Computed values

Calculations on a surface Ge atom (bonded to 3 Ge, and to Al of the adsorbate; 0.3 Å below the adsorbate-free surface's top heavy atom) beside intact adsorbed AlCl3 on p(2×2) asymmetric-dimer reconstruction of clean Ge(100) (coverage 0.78 × 10¹⁴ cm⁻²) with r²SCAN+rVV10 yield a minimum Ge–Ge bond length of 2.46 Å, a d_max(Ge–Ge) of 2.49 Å and a r(Ge_surf–Al_ads) of 2.49 Å.